Computed values

Within the RPA on a reaction (on r²SCAN's orbitals, with some energies from r²SCAN), MnFeP2 (space group Pmc21) (remark: from its rivals) is found to have a RPA-calculated mean Li half-cell voltage on discharge to 0.05 V of 0.74 V.
Within the RPA on a reaction (on r²SCAN's orbitals), umangite (Cu3Se2) (reaction: anode_Li) is found to have a RPA-calculated mean Li half-cell voltage on discharge to 0.05 V of 1.19 V.
MoNiP8 (space group P-31c) was studied in the RPA on a reaction (on r²SCAN's orbitals, with some energies from r²SCAN) (remark: from its rivals), where its RPA-calculated mean Li half-cell voltage on discharge to 0.05 V equals 0.95 V.
Within the RPA on a reaction (on r²SCAN's orbitals, with some energies from r²SCAN), Hf4Ni3P8 (space group P-4m2) (remark: from its rivals and with the correction of another form of a product) is found to have a RPA-calculated mean Li half-cell voltage on discharge to 0.05 V of 0.65 V.
cubic titanium(IV) sulfide (space group Fd-3m) was studied in the RPA on a reaction (on r²SCAN's orbitals, with some energies from r²SCAN) (remark: from its rivals), where its RPA-calculated mean Li half-cell voltage on discharge to 0.05 V equals 1.27 V.
Sc3TiO6 (space group R-3) was studied in the RPA on a reaction (on r²SCAN's orbitals, with some energies from r²SCAN) (remark: from its rivals), where its RPA-calculated mean Li half-cell voltage on discharge to 0.05 V equals 0.87 V.
Within the RPA on a reaction (on r²SCAN's orbitals, with some energies from r²SCAN), Cu4MnS4 (space group P-43m) (reaction: anode_Li) (remark: from its rivals) is found to have a RPA-calculated mean Li half-cell voltage on discharge to 0.05 V of 1.56 V.
yttrium oxytungstate (Y2WO6) (space group P42/mnm) was studied in the RPA on a reaction (on r²SCAN's orbitals, with some energies from r²SCAN) (remark: from its rivals), where its RPA-calculated mean Li half-cell voltage on discharge to 0.05 V equals 1.43 V.
HfZr3Se6 (space group C2/m) was studied in the RPA on a reaction (on r²SCAN's orbitals, with some energies from r²SCAN+rVV10) (remark: from its rivals), where its RPA-calculated mean Li half-cell voltage on discharge to 0.05 V equals 0.92 V.
Within the RPA on a reaction (on r²SCAN's orbitals, with some energies from r²SCAN), Mn3FeS6 (space group R-3) (remark: from its rivals) is found to have a RPA-calculated mean Li half-cell voltage on discharge to 0.05 V of 1.66 V.
Within the RPA on a reaction (on r²SCAN's orbitals, with some energies from r²SCAN), Ti3S4 (space group C2/m) (remark: from its rivals) is found to have a RPA-calculated mean Li half-cell voltage on discharge to 0.05 V of 0.92 V.
Within the RPA on a reaction (on r²SCAN's orbitals, with some energies from r²SCAN), TaNbO4 (space group P21) (reaction: anode_Li) (remark: from its rivals) is found to have a RPA-calculated mean Li half-cell voltage on discharge to 0.05 V of 0.98 V.